Within r2SCAN with semicore states, an O atom (bonded to 1 In and 3 Zn at 1.92 to 2.12 Å) in a-InGaZnO4 (cooling rate 270 K/ps) (defect-free, quenched sample 3) (remark: such values missed their lab check; a learned potential made the glass) is found to have a nuclear quadrupole coupling constant C_Q of ¹⁷O of 2.43 MHz.